crystal, space group, system, functional, remark, result
"AlN(0001), with NH2 on three in four of the top Al atoms and NH3 on the rest", -, "dimethylbis(methylcyclopentadienyl)hafnium adsorbed, 1.00 nm² cell", r²SCAN+rVV10, the polar slab has an unscreened field, change in the cell's dipole moment on adsorption (positive if its positive end points outward) 0.21 e Å; ΔE_ZPE of adsorption 0.01 eV; entropy of adsorption in the harmonic approximation at 250 °C and 1 bar -183 J/(mol K)
ZnS, F-43m, "perfect 60° dislocation, Burgers vector 1/2⟨110⟩, line along ⟨110⟩, glide plane (111), core structure: glide set, with a 5/7 ring and a single period, dipole array with cores 19 Å apart", HSE06 on r²SCAN geometries, not checked against measurements, "dislocation line energy (core + elastic), average of the S and Zn cores 1.053 eV/Å"
cyclo[C(CH3)(SiH)CHCHCHCH] in the adsorbed state on the (210) facet of HfSi terminated by silicon (Miller indices for b < c < a), -, -, r²SCAN+rVV10//rev-vdW-DF2, the same calculation in rev-vdW-DF2 missed its lab check, E_f [CH4(g)/SiH4(g)/H2(g) reference] 6.06 eV
"GaAs(100)-(2×2), ending in As dimers with one H each", -, "surface As atom (bonded to H, As and 2 Ga; 0.4 Å below the surface's top heavy atom; one of 4 alike)", r²SCAN ΔSCF on r²SCAN+rVV10 geometries, "its lab check passed, but had no case like this; its calibration, in a metal, may not carry over", As 3d5/2 core-electron binding energy (CEBE) relative to vacuum after calibration to a single measured line 46.29 eV
gaseous Ir(C2H4)2⁻, -, "singlet, anion of: bis(ethylene)iridium", ωB97X-D3(BJ), -, zero-point energy 2.850 eV
hexagonal La2O3, -, "Sb-on-La substitution (Sb(La)), lowest-energy configuration for each charge state", DFT (r2SCAN), not checked against measurements, "ε(0/2-) − Ev 3.35 eV; pressure dependence of the (0/-2) level above EV, d(ET − EV)/dP 59 meV/GPa; pressure coefficient of EC − ε(0/-2) -57 meV/GPa"
dissociative electron capture by gaseous CH3CHFCH3 to form atomic hydrogen and CH3CHFCH2⁻ (a loose cluster of fragments), -, parent molecule: 2-fluoropropane, B2GP-PLYP-D3(BJ)//ωB97X-D3(BJ), not checked against measurements, "Eth (thermochemical, 0 K) 2.48 eV"
gaseous AsH2(OEt), -, name: ethoxyarsine, r²SCAN-D4//ωB97X-D3(BJ), not checked against measurements; the ion is at best metastable, adiabatic electron affinity (AEA) -0.15 eV; first VDE of the corresponding monoanion 0.88 eV
the reaction H2* + Cl* → HCl* + H* on Si-terminated C54-TiSi2(111), -, -, rev-vdW-DF2, DFT didn't follow the whole path, "length of the breaking H-H bond at the TS 1.08 angstrom; H-Cl separation at the saddle point for the nascent bond 1.52 angstrom; absolute value of the transition-state imaginary frequency, frozen slab 591 cm^-1; q_ads(TS), net Bader charge -0.56 e; zero-point energy correction to the forward activation energy -0.02 eV"
LiPd2Sn, Fm-3m, r2SCAN structure, DFT (PBEsol), the lattice has imaginary phonons at 295 K in one or more functionals, ⟨vF⟩ 9.14 ×10⁵ m/s
melt-quenched amorphous InGaZnO4 (quench rate 3 K/ps), -, "O atom (bonded to 1 In, 1 Ga and 2 Zn; to 1 In, 1 Ga and 1 Zn without the defect; 2.53 Å from the defect) at interstitial H (charge -1; as a hydroxyl; nearest metals Zn at 2.3 Å, Zn at 2.5 Å, In at 2.6 Å, In at 2.6 Å and Ga at 3.0 Å)", DFT (r2SCAN), "not checked against measurements; a learned potential made the glass; it may ionize in a larger cell; metals trap two of the electrons, and in HSE06 such forms are almost never as stable as charge +1; without the cell's charged background, about 0.2 eV higher per unit of positive charge; with the core hole its sign may differ", initial-state oxygen 1s core-electron binding energy minus its mean value in the film without defects 0.25 eV; initial-state O 1s core-level binding energy shift relative to the same atom in the defect-free structure 0.14 eV
Rh-for-W substitution in amorphous WSi2, -, averaged over the different sites, PBEsol on r²SCAN geometries, not checked against measurements; a learned potential made the glass; sites were chosen for an easy hop of the host's atom, energy gained on bringing a W vacancy from far away to a neighbouring site 0.32 eV; migration barrier into a neighboring W vacancy 1.76 eV; activation energy of the vacancy hop relative to that of W itself (difference in barriers minus vacancy binding) -0.90 eV
"hydroxylated monoclinic ZrO2(-111), with 4.5 bridging OH per nm²", -, "reaction Ru(tmm)(CO)3 → Ru(tmm)(CO)2* + CO (Ru(tmm)(CO)3 = tricarbonyl(trimethylenemethane)ruthenium) at a full inhibitor layer of butanal (bound by butanal + H* → C4H9O*; 3.0 per nm²), less one molecule per cell,, 1.33 nm² cell", ωB97M-V//r²SCAN+rVV10, not checked against measurements, "apparent activation energy relative to the separated reactants 0.81 eV; transition-state energy relative to the adsorbed state 1.88 eV; ΔETS = ETS(with inhibitor) − ETS(without inhibitor), best site on each surface 0.12 eV; reaction energy to the adsorbed products, relative to the separated reactants 0.54 eV; reaction energy from the separated reactants to the separated products 0.43 eV"
wurtzite GaN, P63mc, "interstitial Ga, in its lowest form at each charge", hybrid DFT (HSE06), not checked against measurements, "trace of the relaxation volume tensor for q = +2, EF at the VBM 18.1 Å³; defect relaxation volume in charge state +2 at EF = E_CBM 30.3 Å³; dE_f/dε_∥ ((001) biaxial strain, tension positive, charge state +2, EF = E_VBM) -314 meV/%; strain coefficient of the formation energy for uniaxial stress along [100], tension positive, charge state q = +2, EF = VBM -107 meV/%"
polar o-phase (Pca21) Hf0.5Zr0.5O2 (101) film with 4 layers of metal ions and vacuum on both sides, -, "polar c axis, layer-by-layer Hf/Zr ordering, no adsorbates", r²SCAN+rVV10, not checked against measurements, "distance between cation planes 1 and 2, counting from the positively polarised side 1.324 angstrom; distance between cation planes 2 and 3, counting from the positively polarised side 2.130 angstrom; distance between cation planes 3 and 4, counting from the positively polarised side 1.525 angstrom"
Au, "Fm-3m, cubic", under [111] uniaxial tensile stress, DFT (r2SCAN), -, deformation energy ΔE at 1% strain in tension 0.4 meV/atom; deformation energy ΔE at 2.5% strain in tension 2.3 meV/atom; deformation energy ΔE at 5% strain in tension 9.3 meV/atom